| formula | space group | theory | result |
|---|---|---|---|
| AsS2 | #5 | HSE06 | calculated E_gap 2.51 eV |
| LaAl11 | #141 | r2SCAN | volumetric mass density 3.33 g/cm3; E_compound − E_competing phases 36 meV/atom; cohesive energy E_c 3.75 eV atom⁻¹; DOS at E_F 0.46 per eV per atom |